First-principles data

Task: estimate the rMS-RPBEl result for antimony at the sulfur position (Sb_S) in chalcopyrite CuGaS₂ (1 in 16) (remark: doubtful).
Answer: total spin magnetic moment of the cell 0.109 μB and maximum atom-resolved spin moment 0.021 μB

Q: What does DFT-PBEsol give for the neutral chlorine self-interstitial (Clᵢ) in Cl₄CsFe (Pnma, #62) (24-atom cell)?
A: The total spin magnetic moment of the cell is 19 μB and the maximum atom-resolved spin moment is 3.684 μB.

Task: estimate the r²SCAN+rVV10 result for tantalum at the zirconium position (Ta_Zr) in GeSSe₃Zr (Cmc2₁, #36) (1 in 6).
Answer: total spin magnetic moment of the cell 1 μB and maximum atom-resolved spin moment 0.481 μB

Task: estimate the mBEEF result for palladium at the copper position (Pd_Cu) in chalcopyrite-type CuN₂P (1 in 16).
Answer: total spin magnetic moment of the cell 1 μB and maximum atom-resolved spin moment 0.632 μB

Q: What does DFT-PBEsol give for neutral hydrogen in an interstitial position (Hᵢ) in CdCl₂FK (P2₁/m, #11) (30-atom cell)?
A: The total spin magnetic moment of the cell is 1 μB and the maximum atom-resolved spin moment is 0.297 μB.

Q: What does DFT-PBEsol give for platinum at the gallium position (Pt_Ga) (3-fold site) in FeGa₃ (P4₂/mnm, #136) (4.17% Pt) (remark: doubtful: the moment doesn't fit the electron count, so bands are partly filled on this k-mesh)?
A: The total spin magnetic moment of the cell is 2.681 μB and the maximum atom-resolved spin moment is 1.115 μB.

Q: What does r²SCAN+rVV10 give for a neutral Br interstitial in Cs2SrMnBr6 (P-3m1) (30-atom cell)?
A: The total spin magnetic moment of the cell is 14 μB and the maximum atom-resolved spin moment is 4.559 μB.

Q: What does r²SCAN+rVV10 give for nitrogen at the oxygen position (N_O) (4-fold site) in Mn₂O₇Sb₂ (Fd3̄m, #227) (1 in 28) (remark: not the ground state)?
A: The total spin magnetic moment of the cell is 38.97 μB and the maximum atom-resolved spin moment is 4.470 μB.